Calculated properties

Compound & Space group & Method & Debye temperature from elastic constants [K] \\
\hline
HfZrMoAu & F-43m & BEEF-vdW & 257.9 \\
monoclinic BaNb₂O₆ & C2/m, #12 & MACE-MPA-0 (machine-learned potential) & 359.8 \\